According to r2SCAN shifted to the HSE06 gap, Bi6ZnO8(SO4)2 [C2] has an index of refraction at 589 nm along a principal axis tilted 5° from a of 2.06, a b-axis refractive index at 589 nm of 2.13 and a 589 nm index of refraction with vibration direction nearly normal to (001) of 2.17.
According to r2SCAN shifted to the HSE06 gap, IrGdH6 [#166] has an ordinary refractive index at 589 nm of 2.62 and a RI at 589 nm (along c) of 2.69.
At the r2SCAN+U+rVV10 shifted to the HSE06 gap level, LiTi2Cl6 [C2/m] shows a b-axis refractive index at 589 nm of 0.85, an index of refraction at 589 nm for light polarized 24° from the c-axis of 1.87 and an index of refraction at 589 nm along a principal axis tilted 25° from a of 1.93.
According to r2SCAN shifted to the HSE06 gap, zinc pyroarsenate (Zn2As2O7) [#15] has an index of refraction at 589 nm for light polarized 45° from the c-axis of 1.79, an index of refraction at 589 nm along a principal axis tilted 35° from a of 1.82 and a b-axis refractive index at 589 nm of 1.83.
At the r2SCAN+rVV10 shifted to the HSE06 gap level, MgHgSe2 [P21/m] shows a b-axis refractive index at 589 nm of 2.50, an index of refraction at 589 nm along a principal axis tilted 20° from a of 3.18 and an index of refraction at 589 nm for light polarized 18° from the c-axis of 3.85.
According to r2SCAN shifted to the HSE06 gap, PuHO [P4/nmm] has an ordinary refractive index at 589 nm of 3.00 and a RI at 589 nm (along c) of 3.51.
According to r2SCAN shifted to the HSE06 gap+SOC, LiNaPo [#129] has an ordinary refractive index at 589 nm of 2.73 and a RI at 589 nm (along c) of 2.78.
According to r2SCAN+rVV10 shifted to the HSE06 gap, InCsCl2 [#12] has an index of refraction at 589 nm along a principal axis tilted 6° from a of 1.94, a 589 nm index of refraction with vibration direction nearly normal to (001) of 2.01 and a b-axis refractive index at 589 nm of 2.01.
At the r2SCAN shifted to the HSE06 gap level, PuNaS2 [#166] shows an ordinary refractive index at 589 nm of 2.71 and a RI at 589 nm (along c) of 2.21.
According to r2SCAN+rVV10 shifted to the HSE06 gap, Sc2YRb3Se6 [#12] has a refractive index along c* at a wavelength of 589 nm of 2.39, a b-axis refractive index at 589 nm of 2.58 and a refractive index n_a at 589 nm of 2.58.
At the r2SCAN shifted to the HSE06 gap level, Zn2SnGeP4 [I-4] shows an ordinary refractive index at 589 nm of 3.66 and a RI at 589 nm (along c) of 3.67.
At the r2SCAN shifted to the HSE06 gap level, Na2ScF5 [Cmcm] shows a refractive index n_a at 589 nm of 1.35, a b-axis refractive index at 589 nm of 1.37 and a RI at 589 nm (along c) of 1.38.
At the r2SCAN shifted to the HSE06 gap level, Al3LiRb2H12 [#166] shows an ordinary refractive index at 589 nm of 1.89 and a RI at 589 nm (along c) of 1.84.
According to r2SCAN shifted to the HSE06 gap, Pu2CaSe4 [#122] has an ordinary refractive index at 589 nm of 3.23 and a RI at 589 nm (along c) of 3.26.
At the r2SCAN+rVV10 shifted to the HSE06 gap level, CuZrF6·4H2O [#14] shows an index of refraction at 589 nm along a principal axis tilted 31° from a of 1.43, a b-axis refractive index at 589 nm of 1.46 and an index of refraction at 589 nm for light polarized 17° from the c-axis of 1.47.
According to r2SCAN+rVV10 shifted to the HSE06 gap, C18H9Cl2N3O3 [#2] has a refractive index at 589 nm in a direction 46° from the b axis of 1.63, an index of refraction at 589 nm for light polarized 21° from the c-axis of 1.83 and an index of refraction at 589 nm along a principal axis tilted 46° from a of 2.03.
According to r2SCAN+rVV10 shifted to the HSE06 gap, HgP [R-3m] has an ordinary refractive index at 589 nm of 3.66 and a RI at 589 nm (along c) of 4.00.
At the r2SCAN shifted to the HSE06 gap level, CmCoH6 [R-3m] shows an ordinary refractive index at 589 nm of 2.80 and a RI at 589 nm (along c) of 2.92.
At the r2SCAN+U shifted to the HSE06 gap level, Co2Mn3FeP6O24 [#1] shows an index of refraction at 589 nm for light polarized 36° from the c-axis of 2.03, an index of refraction at 589 nm along a principal axis tilted 35° from a of 2.11 and an index of refraction at 589 nm for light polarized almost perpendicular to the ac-plane of 2.17.
At the r2SCAN shifted to the HSE06 gap level, CaHf(PO4)2 [Pnma] shows a refractive index n_a at 589 nm of 1.73, a b-axis refractive index at 589 nm of 1.69 and a RI at 589 nm (along c) of 1.71.
At the r2SCAN+rVV10 shifted to the HSE06 gap level, C10H12Br4CuN2 [#15] shows an index of refraction at 589 nm for light polarized 42° from the c-axis of 1.81, a b-axis refractive index at 589 nm of 1.97 and an index of refraction at 589 nm along a principal axis tilted 35° from a of 1.99.
According to r2SCAN shifted to the HSE06 gap, lithium hydrosulfide (LiSH) [#40] has a refractive index n_a at 589 nm of 1.76, a b-axis refractive index at 589 nm of 1.80 and a RI at 589 nm (along c) of 1.80.
At the r2SCAN shifted to the HSE06 gap level, PaNH2 [#59] shows a refractive index n_a at 589 nm of 3.44, a b-axis refractive index at 589 nm of 3.45 and a RI at 589 nm (along c) of 3.43.
At the r2SCAN+rVV10 shifted to the HSE06 gap level, PuAcK2Se4 [#10] shows a 589 nm index of refraction with vibration direction nearly normal to (001) of 2.12, an index of refraction at 589 nm along a principal axis tilted 3° from a of 2.28 and a b-axis refractive index at 589 nm of 2.32.
At the r2SCAN+rVV10 shifted to the HSE06 gap level, AgRb2PS4 [#2] shows a refractive index at 589 nm in a direction 15° from the b axis of 2.07, an index of refraction at 589 nm for light polarized 19° from the c-axis of 2.15 and an index of refraction at 589 nm along a principal axis tilted 12° from a of 2.16.
According to r2SCAN+U shifted to the HSE06 gap, UCs2I4F2 [#12] has an index of refraction at 589 nm for light polarized 45° from the c-axis of 1.69, an index of refraction at 589 nm along a principal axis tilted 41° from a of 1.82 and a b-axis refractive index at 589 nm of 1.83.
At the r2SCAN+rVV10 shifted to the HSE06 gap level, calcium arsenide (Ca3As2) [#164] shows an ordinary refractive index at 589 nm of 3.21 and a RI at 589 nm (along c) of 3.37.
According to r2SCAN+rVV10 shifted to the HSE06 gap, FrPbAs [R3m] has an ordinary refractive index at 589 nm of 3.95 and a RI at 589 nm (along c) of 3.15.
According to r2SCAN+rVV10 shifted to the HSE06 gap, AuCu2Tl2Br6 [#2] has a refractive index at 589 nm in a direction 12° from the b axis of 1.74, an index of refraction at 589 nm along a principal axis tilted 34° from a of 2.23 and an index of refraction at 589 nm for light polarized 43° from the c-axis of 2.42.
According to r2SCAN shifted to the HSE06 gap, KNaSeO3 [P-3m1] has an ordinary refractive index at 589 nm of 1.75 and a RI at 589 nm (along c) of 1.62.
According to r2SCAN+rVV10 shifted to the HSE06 gap, AgHBr3 [#2] has an index of refraction at 589 nm along a principal axis tilted 36° from a of 1.88, a refractive index at 589 nm in a direction 44° from the b axis of 2.06 and an index of refraction at 589 nm for light polarized 35° from the c-axis of 2.84.
According to r2SCAN+rVV10 shifted to the HSE06 gap, TlSeS2 [#1] has an index of refraction at 589 nm along a principal axis tilted 12° from a of 3.10, an index of refraction at 589 nm for light polarized 37° from the c-axis of 3.40 and a refractive index at 589 nm in a direction 28° from the b axis of 4.18.